Calculated properties

According to vdW-DF2, ZrSi₂C₃ [Imm2] (remark: doubtful: it includes the strain energy of another functional's geometry) has a formation energy from the elements of -0.13 eV per atom.
At the PET-OMAD-S (machine-learned potential) level, NaLiRb₂S₂ [C2] shows a formation energy from the elements of -0.97 eV per atom.
According to LAK, Ti3MoCN3 [Pmm2] (remark: doubtful: it includes the strain energy of another functional's geometry) has a formation energy from the elements of -1.28 eV per atom.
According to r2SCAN, BaFe₂Se₄ [I4/m] (remark: not the ground state) has a formation energy from the elements of -0.88 eV per atom.